{"compound": "tetragonal PbTiO₃(100) on zinc-blende ZnTe(110)", "method": "r2SCAN+rVV10", "interface separation energy [J/m^2]": 0.510, "shortest interfacial contact distance [angstrom]": 1.99, "interface dipole (ID) [eV]": -0.506}
{"compound": "tetragonal CuAl₂(110) on L12 VIr₃(111)", "method": "r2SCAN+rVV10", "interface separation energy [J/m^2]": 4.54, "shortest interfacial contact distance [angstrom]": 2.47, "work function difference (CuAl₂ minus VIr₃) [eV]": -1.03}